Sc(Me-amd) adsorbed on Al/Sc-terminated Al3Sc(111), Me-amd: N,N'-dimethylacetamidinate by rev-vdW-DF2 → minimum adsorbate–surface Sc–Al distance 2.80 Å, longest Sc–N bond in the adsorbed species 2.12 Å, longest C–N bond in the adsorbed species 1.45 Å, Sc-C bond length of the adsorbed species 2.46 Å, C–C bond distance in the adsorbate 1.50 Å